Calculated properties

formula  symmetry  system  functional  result
RuNiAg2Al6  Amm2, orthorhombic  -  DFT (r2SCAN)  computed energy gap 0.0 eV
C5H5FBrN  P2_1/m, monoclinic  -  PET-MAD-S 1.6+D3(BJ) (machine-learned potential)  average volume per atom 12 Å³/atom
Hf3NiO  Cmcm  -  BEEF-vdW  formation energy per atom -1.3 eV atom⁻¹
Ti5C2N3  Immm  +3% biaxial strain in the (001) plane, other dimensions held  DFT (PBEsol)  average DOS within approximately ±0.2 eV of the Fermi level 0.365 states/eV per atom; E_strain 35.29 meV atom⁻¹; average in-plane normal stress (+ tensile, − compressive) 18.54 GPa
Hf3Zr3RhSb2  P-62m, hexagonal  -  DFT (r2SCAN)  average DOS within approximately ±0.2 eV of the Fermi level 0.639 states/eV per atom
Zr3VN  C2/m, monoclinic  -  vdW-DF2  average DOS within approximately ±0.2 eV of the Fermi level 0.858 states/eV per atom
HgCuO  P2_1/m, monoclinic  -  DFT (PBEsol)  average volume per atom 16 Å³/atom
indium(III) bromide  -  2D form  HSEsol  CBM effective mass 0.60 m₀
Ti4SnSiC2  P-6m2, hexagonal  under uniaxial strain of +1% in the [11-20] direction, other dimensions fixed  v2-sregTM  average DOS within approximately ±0.2 eV of the Fermi level 0.411 states/eV per atom
Ir3Co4Rh  P4mm, tetragonal  P = 4.5 GPa  DFT (PBEsol)  average volume per atom 12 Å³/atom
HfTa  Pm-3m, cubic  -0.75% (001) biaxial strain  PET-OMAD-S (machine-learned potential)  average volume per atom 19 Å³/atom
AgInSb  I4mm  -  hybrid DFT (HSE06)  formation energy per atom 0.1 eV atom⁻¹